Calculated properties

Crystal; Space group; Case; Functional; Volume [Å³ per atom]
GaAl2PAs2; I-4m2; -2% uniaxial strain along [001]; r2SCAN; 21.8